DFT results

scalar-relativistic r2SCAN predicts that a two-atom system of uncharged S and Zr in free space (for the lowest-energy unrestricted determinant found) has a ⟨S^2⟩ at 0.5 Å separation of 0.00, a ⟨S^2⟩ at 0.6 Å separation of 0.00, a ⟨S^2⟩ at 0.7 Å separation of 0.00, a ⟨S^2⟩ at 0.8 Å separation of 0.00, a ⟨S^2⟩ at 0.9 Å separation of 0.00 and a ⟨S^2⟩ at 1 Å separation of 2.00.
PBEsol gives perovskite (SrTiO3)_4 containing 3 substitutional Ba at Sr positions (lowest arrangement found, (111) film clamped to the lattice of SrRuO3, space group Pm, pseudocubic axes a ≤ b ≤ c) (remark: the same calculation in PBEsol on the r2SCAN+rVV10 structure missed its lab check; for one orientation of the dopants) an ε_∞,aa of 6.26, an ε_∞ along b of 6.22 and an ε_∞ (E ∥ c) of 6.22.
B2GP-PLYP-D3(BJ)//ωB97X-D3(BJ) predicts that the gas-phase dissociation AlMe(iBu) → AlMe + iBu (remark: not checked against measurements) has a bond dissociation energy (BDE) at 0 K of 1.71 eV.
r2SCAN+rVV10 gives rutile TiO2 with 2 In for Ti and 1 O vacancy in 12 formula units (lowest arrangement found, stress-free, space group Pm, the ideal rutile cell's axes a ≤ b) (remark: this method missed its lab check; the rutile cell can't hold a distortion that may lower it; the cell is polar, so this may be a frozen ferroelectric's response; undoped rutile TiO2 comes out much too soft) a soft phonon frequency for polarization along a of 200 cm⁻¹, a wavenumber of the soft transverse optical phonon polarised along b of 200 cm⁻¹, a soft TO mode frequency for E ∥ c of 73 cm⁻¹, a soft-mode fraction of the ionic dielectric constant along a of 0.15, a soft-mode fraction of the ionic dielectric constant along b of 0.15 and a fraction of the c-axis ionic permittivity due to the soft mode of 0.32.
PBEsol at r2SCAN's lattice gives an oxygen interstitial defect in wurtzite AlN (charge 0, Cs symmetry, local vibrational mode: the only one) a ν_harm of 1029 cm⁻¹.
PBEsol gives diffusion of copper-site nickel via copper vacancies in fcc Cu (path: the lowest for long-range travel) (remark: a rival form or path lies close; this method missed its lab check) a migration volume (positive if pressure raises the barrier) of 1.6 Å³, a lowest slope of migration energy vs. tensile biaxial strain in the (111) plane among hop orientations of -23 meV/%, a highest slope of migration energy vs. tensile biaxial strain in the (111) plane among hop orientations of -19 meV/%, a smallest signed change in migration barrier per unit tensile strain over all orientations, uniaxial stress along [100] of -66 meV/% and a max. dE_m/dε over orientations (uniaxial stress ∥ [100], tensile ε > 0) of 29 meV/%.
r2SCAN with semicore states gives an O atom (bonded to 1 In, 1 Ga and 2 Zn at 1.82 to 2.17 Å) in non-crystalline In–Ga–Zn oxide with [In]:[Ga]:[Zn] = 1:3:2 (defect-free, melt-quenched sample 2) (remark: such values missed their lab check; a learned potential made the glass) a ¹⁷O quadrupole coupling C_Q (eQV_zz/h) of -3.15 MHz.
r2SCAN+rVV10 predicts that a free-standing (111) film of 5 cation layers cut from polar orthorhombic (Pca21) HfO2 (polar axis c, with 1 × (O replaced by 2 Cl) on each face per 45 Å² cell) (remark: not checked against measurements) has a mean bond distance from O to its 3 nearest-neighbor cations at the surface the polarization points toward of 2.12 Å, an average Bader charge on O atoms bonded to 3 cations at the positively polarized surface of -1.32 e, a mean bond distance from O to its 4 nearest-neighbor cations at the surface the polarization points toward of 2.18 Å and an average Bader charge on O atoms bonded to 4 cations at the positively polarized surface of -1.36 e.
ωB97M-V//r2SCAN+rVV10 with a CCSD(T) cluster correction predicts that the reaction PH3(g) + H* → PH2* + H2(g) (exchange with a surface group; the two bonds swap partners) at a surface Si atom on Si(111) surface covered with adsorbed hydrogen (lateral cell area of 1.15 nm²) (remark: not checked against measurements) has a barrier height referenced to the adsorbed state of 2.46 eV, an E_TS relative to separated reactants of 2.30 eV, a reverse barrier from the adsorbed products of 2.63 eV and an E_a,overall incl. desorption (largest energy increase from any state to a later one) of 2.46 eV.
ωB97M-V//ωB97X-D3(BJ) predicts that gaseous Mo(iPrCp)⁺ (triplet, rearranged, cation of: (isopropylcyclopentadienyl)molybdenum) (remark: the singlet is spin-contaminated, so the true gap is probably about twice this) has a singlet–triplet electronic energy gap (E_S − E_T) of 0.29 eV.
B2GP-PLYP-D3(BJ)//ωB97X-D3(BJ) gives the gas-phase dissociative ionization e⁻ + Ir(MeCp)2 → Ir(MeCp) + MeCp⁺ + 2 e⁻ (remark: not checked against measurements; a ground state's spin is unsure) a minimum energy thermochemically required for the reaction at 0 K of 12.86 eV.
PBEsol + Boltzmann transport predicts that RuAl (CsCl-type) (210) plane, Ru-terminated, no roughness or adsorbates (primitive in-plane cell) (remark: the same calculation in r2SCAN missed its lab check on pure metals) has a non-specularity 1 − p of electron scattering (0 if specular) of 0.726, a resistivity size-effect coefficient per surface, Δρ × t, thick-film limit, average over current directions of 7.34 μΩ cm nm, a (ρ − ρ_bulk)·d per surface of a thick film, current parallel to [001] of 1.79 μΩ cm nm, a (ρ − ρ_bulk)·d per surface of a thick film, current parallel to [1-20] of 12.89 μΩ cm nm, a pre-relaxation diffuseness 1 - p of electron scattering (0 if perfectly specular) of 0.706 and a (ρ_film − ρ_0)·t/2 for a thick film with two identical, totally diffuse surfaces of 10.11 μΩ cm nm.
r2SCAN+rVV10 gives tetragonal P42/nmc ZrO2 with Ce substituting 6.25% of the cations (film constrained in plane to the (001) net of the polar phase, biaxially strained by -1%, own lowest-energy orientation, alloy modeled by one Zr30Ce2O64 SQS) a mean net Bader charge of Ce of 2.42 e, a mean net Bader charge of Zr of 2.69 e and a mean net Bader charge of O of -1.34 e.
PBEsol ΔSCF on r2SCAN geometries predicts that an oxygen divacancy in alpha-Al2O3 (R-3c) (charge -2, atom: O with 3 Al at 1.79 to 1.85 Å, 2.5 Å from the defect) (remark: such values missed their lab check) has an O 1s core-electron binding energy shift (ΔCEBE) relative to the pristine lattice of -1.45 eV.
rev-vdW-DF2//r2SCAN+rVV10 predicts that the reaction OH* + APTES → C9H22NO3Si* + H2O (APTES = (3-aminopropyl)triethoxysilane) on methylated amorphous SiO2 as a model for SiOCH, with 2.8 Si–CH3 nm⁻² and 1.4 OH nm⁻² (slab cell with a surface area of 1.45 nm²) (remark: not checked against measurements; one patch of a glass that a learned potential made; the slab may have a lower form) has a reaction energy with the products still adsorbed, referenced to the separated reactants of -0.50 eV, an E(separated products) − E(separated reactants) of -0.12 eV and a product desorption energy of 0.38 eV.
transition-state theory on r2SCAN+rVV10 predicts that bis(ethylcyclopentadienyl)ruthenium adsorbed on amorphous MoO3 with 4.1 OH per nm² (a model of molybdenum's native oxide) (1.46 nm² cell) (remark: not checked against measurements; an electron probably moves on adsorption; its electronic state is in doubt; one patch of a glass that a learned potential made; the adsorbed molecule is an ion) has an activation energy for molecular desorption from the Arrhenius equation at 250 °C of 1.36 eV, a log10 of the desorption prefactor of the molecularly adsorbed species in s⁻¹ at 250 °C of 16.7, a log10 of the first-order rate constant for molecular desorption in s⁻¹ at 150 °C of 0.5, a log10 of the first-order rate constant for molecular desorption in s⁻¹ at 250 °C of 3.7, a log10 of the first-order rate constant for molecular desorption in s⁻¹ at 350 °C of 5.7 and a log10 of the first-order rate constant for molecular desorption in s⁻¹ at 450 °C of 7.2.
r2SCAN predicts that the Rh/Cl/Rh sandwich with fcc (001) leads and an Cl coverage of 6.9 atoms/nm² (stacking from bottom to top, close-packed rows parallel) (remark: an idealized interface) has an average Bader charge per Cl atom in the interlayer of -0.43 e and a smallest distance between an chlorine atom and any rhodium atom of 2.34 Å.
ωB97M-V//ωB97X-D3(BJ) gives the gas-phase dissociation Si(OEt)4⁺ → Si(OEt)3 + OEt⁺ (rearranged) (remark: not checked against measurements) a fragmentation energy at 0 K of 2.34 eV.
r2SCAN-D4//ωB97X-D3(BJ) predicts that the gas-phase dissociation Si(O)MeCl → SiOCl + CH3 (remark: not checked against measurements) has a bond dissociation energy (BDE) at 0 K of 3.37 eV.
HSE06 on r2SCAN+rVV10 geometries gives wurtzite GaN ((0001) film at 0% biaxial strain) (remark: this method missed its lab check) a calculated electronic band gap of 3.26 eV.
ωB97X-D3(BJ) gives an intermediate of the gas-phase ligand exchange WOCl4 + AlH3 → WH(O)Cl3 + AlH2Cl (singlet, with both the old and the new bonds) an Al–Cl distance (bond formed in the reaction) of 2.29 Å and a Mayer bond index of the Al-Cl bond that the reaction creates of 0.61.
RPBE//rev-vdW-DF2 predicts that the reaction RhCp(CO)2(g) + 2 Al(CH3)2Cl(g) → RhAl(s) + Al(CH3)Cl2(g) + CpH(g) + 3/2 C2H2(g) + 2 CO(g) + 5/2 H2(g) (remark: this method missed its lab check, putting depositions too far uphill) has an electronic energy of reaction of 4.10 eV, a reaction free energy at 200 °C with each gas at 1 bar of 0.64 eV, a reaction free energy at 300 °C with each gas at 1 bar of 0.05 eV and a reaction free energy at 400 °C with each gas at 1 bar of -0.54 eV.
PBE0-D4//rev-vdW-DF2 gives solid In(C12H22N3)(Me)2 (C12H22N3 has SMILES CN(C)Cc1ccc(CNC(C)(C)C)[n-]1) (molecular crystal, space group P21/c, Z = 4 in the primitive cell, hypothetical structure based on the Al analogue) (remark: the same calculation in rev-vdW-DF2 missed its lab check on differences between like compounds; the real compound may be bridged, and far less volatile) an E_sub (no ZPE or thermal corrections) of 112.8 kJ/mol, a subl. enthalpy (298 K, ΔE_static − 2RT approximation) of 107.9 kJ/mol and a D4 dispersion correction to the static sublimation energy of 114.7 kJ/mol.
B3LYP-D4/C-PCM gives the aqueous oxidation of the Ge-H bond of Ge(GeH3)2F-H (a cluster model of germanium) by H2O2 (3 further explicit waters, etchant at 1 mol/L, multistep oxidation) (remark: this method missed its lab check; ωB97M-V's barriers for Ge and SiGe are far above those from measured etch rates) a free energy rise between the two structures that determine the ωB97M-V barrier (25 °C) of 131.6 kJ/mol.
LDA gives wurtzite Al0.67Sc0.33N in which Zn replaces 12.5% of the cations and 4.17% of the N sites are left vacant for charge compensation (fully relaxed, single Al26Sc16Zn6N46 SQS) (remark: the same calculation in r2SCAN+rVV10 missed its lab check) an ordinary component of the high-frequency dielectric tensor, E ⊥ c of 5.72 and a high-frequency relative permittivity ε_∞ along c of 6.19.
r2SCAN+rVV10 gives single Ti atom on unsupported 1H-phase MoS2 monolayer with a pore left by removing one Mo and its full shell of six S (at the energy maximum along the penetration reaction coordinate) (remark: the top is a crossing of two electronic states) a distance of the atom from the monolayer mid-plane of 0.54 Å, a Bader charge on the Ti atom of 1.13 e, a Hirshfeld atomic spin moment, Ti of 0.89 μ_B, a total magnetic moment of 0 μ_B, a shortest Ti–Mo distance d_min of 2.89 Å and an E_def of the sheet of 0.36 eV.
r2SCAN gives wurtzite ZnO with Mg on 50% of the cation sites ((0001) film at +1% biaxial strain, one quasi-random Zn24Mg24O48 cell) (remark: not checked against measurements) a lattice parameter a of 3.287 Å and a lattice parameter c of 5.089 Å.
HSE06 on r2SCAN geometries predicts that an In atom (bonded to 5 O; to 6 O without the defect; 2.47 Å from the defect) at an O vacancy holding one H (charge +1; as H on metal; the missing O was bonded to 4 In; nearest metals In at 2.0 Å, In at 2.3 Å, In at 2.5 Å, In at 2.7 Å and In at 3.6 Å) in non-crystalline In–Ga–Zn oxide with [In]:[Ga]:[Zn] = 2:1:1 (remark: such values missed their lab check, which had only other elements; a learned potential made the glass) has a ¹¹⁵In quadrupolar coupling constant C_Q of 363 MHz.
scalar-relativistic r2SCAN gives a two-atom system of uncharged Cl and Sc in free space (head-on approach along the lowest potential curve found, at the stated c.m. energy) (remark: not checked against measurements) a r_min at 1 eV of 1.657 Å, a r_min at 3 eV of 1.595 Å, a r_min at 10 eV of 1.449 Å, a r_min at 30 eV of 1.236 Å, a r_min at 100 eV of 0.944 Å and a r_min at 300 eV of 0.710 Å.
PBEsol gives YB4 (P4/mbm) (structure optimized with r2SCAN) a ⟨v_F⟩ of 6.55 ×10⁵ m/s.
r2SCAN predicts that Σ3 (110)/(114)[1-10] ATGB in fcc Ag (remark: not checked against measurements) has a W_sep (to plain, relaxed crystal faces) of 1.88 J/m2 and an energy per unit area to cleave the defect-free crystal along the boundary planes of 2.16 J/m2.
harmonic transition-state theory on optB88-vdW//rev-vdW-DF2 predicts that the reaction AlH(CH3)2F* + IrF5* → Al(CH3)2F* + IrHF5* on Al/Ir-terminated IrAl(110) (remark: the same calculation in rev-vdW-DF2 missed its lab check on barriers; a lower minimum than the products' lies just after the saddle; only an estimate, as no saddle converged) has a log10 of the reverse reaction rate per site in s⁻¹ at unit coverages and 300 °C of 13.1.